DFT results

* SnTiS4 (P3m1): PBE (remark: doubtful: it includes the strain energy of another functional's geometry) E_f -0.8 eV per atom
* barium calcium zirconium oxide (BaCaZr2O6) (P4/mmm, tetragonal), on the lattice of SrCaZr2O6: LDA electron band mass 0.48 m_0
* CdFeOS (R3m): LDA magnetic moment 1.0 μB/atom
* C15 MgZn2 (Fd-3m, cubic), -1% biaxial strain in the (001) plane: r2SCAN ρ 5.434 g cm⁻³, average nearest-neighbour interatomic distance 2.693 Å, shortest Zn–neighbor distance in the first coordination shell 2.545 Å, longest Zn–neighbour distance in the first coordination sphere 2.566 Å, out-of-plane strain normal to (001) 0.591 % [lab value: unstrained MgZn2 (η', distorted Ni2In (B8_2) type, P21/m): density 4.34 g/cm³ (density from lattice constants, precipitate in Al-Zn-Mg alloy, electron diffraction)]
* Pt3NiGe2Si2 (Pm, monoclinic), +1.2% uniaxial strain along [001]: PET-OMat-S (machine-learned potential) mean atomic volume 15 Å3/atom
* GeSi2O6 (C222, orthorhombic), +3% biaxial strain in the (001) plane, other dimensions held: PBEsol energy difference ΔE with respect to the unstrained lattice 18.89 meV per atom, average in-plane normal stress (+ tensile, − compressive) 7.005 GPa
* Zr-Ag compound ZrAg (Pm-3m, cubic): r2SCAN DOS near E_F (about ±0.2 eV) 1.552 states/eV per atom, Fermi-surface average of v_F 2.794 10⁵ m/s, E − E(P4/nmm) 186.0 meV per atom
* ordered WS0.5Se1.5 (P3m1, trigonal), -3.6% biaxial strain in the (0001) plane, other dimensions held: rev-vdW-DF2 electron band mass 0.39 m_0